First-principles data

Crystal & Space group & System & Functional & Remark & Result \\
\hline
Re_i in amorphous Ru$_{37}$Ta$_{37}$N$_{26}$ & - & largest-void insertion with ionic relaxation, mean of the per-site values & DFT (r2SCAN) & a learned potential made the glass & atoms-in-molecules (AIM) charge on Re at the saddle of the easiest diffusion jump 0.34 e; volume assigned to rhenium by Bader partitioning at the transition state of the lowest-activation-energy hop 16.6 Å3; magnetic moment of Re at the saddle point of the jump with the lowest migration barrier 0 μ_B; Re nearest-neighbor distance in the transition state of the easiest hop 2.00 angstrom \\
CoSi2 & Fm-3m & Re migration by the interstitial mechanism & DFT (r2SCAN) & - & QTAIM charge of Re in the ground-state configuration -0.68 e; Re magnetic moment in the lowest-energy configuration 0 μ_B; defect-induced volume change upon relaxation, lowest-energy state 11.5 Å3; shortest Re–Si interatomic distance in the most stable configuration 2.46 angstrom; shortest Re–Co interatomic distance in the most stable configuration 2.65 angstrom \\
Mo$_{3}$Al & Pm-3n & Re diffusing by the vacancy mechanism, substitutional on the Mo site, paired with V_Mo & DFT (r2SCAN) & - & q$_{Bader}$(Re) at the transition state -1.48 e; m_Re at the TS 0 μ_B; defect relaxation volume in the saddle-point configuration -1.3 Å3; closest Re-Mo contact in the saddle-point configuration 2.45 angstrom; closest Re-Al contact in the saddle-point configuration 2.69 angstrom \\
ZrSi$_{2}$ (zirconium disilicide) & Cmcm & Re$_\text{i}$ & DFT (r2SCAN) & - & partial charge on rhenium from Bader analysis -1.79 e; local magnetic moment on Re 0 μ_B; V$_{rel}$ 21.3 Å3; minimum Re-Si distance 2.32 angstrom; minimum Re-Zr distance 2.92 angstrom \\